Simulation summary

| Compound | Symmetry | Case | Functional | Binding energy of the lowest singlet exciton by the Bethe-Salpeter equation [eV] | Height of the first bright exciton above the lowest singlet [meV] | Separation of the lowest singlet from the first that isn't dark [meV] | Total oscillator strength of the first bright exciton [per nm³] | Best-polarised oscillator strength of the first bright exciton [per nm³] | Height of the lowest singlet exciton above the lowest triplet [meV] |
|---|---|---|---|---|---|---|---|---|---|
| rhombohedral calcium tetraborate | R-3 | gap: G0W0 | the Bethe-Salpeter equation (on r2SCAN's bands) | 1.082 | 0.000 | 0.000 | 0.31 | 0.5 | 197.3 |